| Formula | Space group | Case | Functional | Remark | Result |
|---|---|---|---|---|---|
| Hf3ZrSe4Te4 | - | 2D sheet, in-plane εxx = εyy = +3% | PBE | doubtful | ionization potential (IP) 4.91 eV |
| CaZn3O4 | R3m, #160 | - | PBEsol | - | volume 13.0 Å3/atom |